Task: estimate the optB88-vdW//r2SCAN+rVV10 result for the reaction Si-H* + TiI4 → Si-TiI3* + HI on Si(100)-(2×1), with one H on each dimer atom (1.18 nm² cell) (remark: r2SCAN+rVV10 missed its lab check on barriers).
Answer: transition-state energy relative to the adsorbed state 1.68 eV and ΔE‡ relative to the separated reactants 1.06 eV